r2SCAN+SOC predicts that a (010) slab of Sr₂ZnPBi [P2₁/m, monoclinic] (4.5 Å thick) has a calculated smallest direct gap of 1.311 eV.
HSE06 predicts that a (112̄0) slab of ordered Sn₀.₂Ge₀.₈S₀.₄Te₀.₆ [R3m, rhombohedral] (8.1 Å thick) has a calculated smallest direct gap of 1.366 eV.
HSE06 predicts that a (001) slab of Tl₂ZnF₄ [I4/mmm, tetragonal] (6.9 Å thick) has a calculated smallest direct gap of 5.359 eV.
HSE03 predicts that a (010) slab of SnGe₂SeTe₂ [Cm, monoclinic] (8.4 Å thick) (remark: doubtful: the k-mesh, or the interpolation on it, may be too coarse) has a calculated smallest direct gap of 0.585 eV.
optB86b-vdW predicts that a 2D form of ZrTeS₄ [P2/m, monoclinic] (4L) has a calculated smallest direct gap of 1.166 eV.
N12-SX predicts that InAlTe3 [Cc] has a calculated smallest direct gap of 1.903 eV.
HSE06 predicts that Mg2GeSiO6 [P21/c] has a calculated smallest direct gap of 6.293 eV.
HSE06+D3 predicts that Pt₃TeS₄Se [R3, rhombohedral] has a calculated smallest direct gap of 1.255 eV.